DFT results

Si$_2$H$_6$/Si(100)-(2×1)-F (one F bonded to each dimer atom), coverage 0.85 per nm², reacted: split into SiH4 (unbound) and SiH2F (with F from the surface, on Si), 1 Si-Si and 1 Si-H bonds opened and 1 Si-H bond formed | r²SCAN+rVV10 (remark: not checked against measurements; other products may be lower) | reactive adsorption energy from the gas (negative if exothermic) -0.79 eV
CO$_2$ on α-cristobalite SiO$_2$(101) with 2.4 trimethylsiloxy and 2.4 OH groups per nm², coverage 0.61 per nm², reacted: C2H3O2 (with CH3 from the surface, on Si) | HSE06-D3//r²SCAN+rVV10 (remark: not checked against measurements; one of several forms of this termination; other products may be lower) | reactive adsorption energy from the gas (negative if exothermic) -1.10 eV
SiMe3Cl adsorbed on bare α-Al2O3(0001), coverage 0.73 per nm², reacted: split into SiC3H9 (on O) and Cl (on Al), 1 Si-Cl bond opened | HSE06-D3//r²SCAN+rVV10 (remark: not checked against measurements; other products may be lower) | reactive adsorption energy from the gas (negative if exothermic) -2.34 eV